Calculations on TiS2 (P63/mmc) (at 4 GPa) with PW91 (remark: doubtful: it includes the strain energy of another functional's geometry) yield an enthalpy relative to the P42/nmc phase of -157.4 meV per atom.
Calculations on ferroelectric orthorhombic hafnium(IV) oxide (external pressure of 8 GPa) with MACE-MPA-0 (machine-learned potential) yield an enthalpy relative to the P42/nmc phase of -19.97 meV per atom.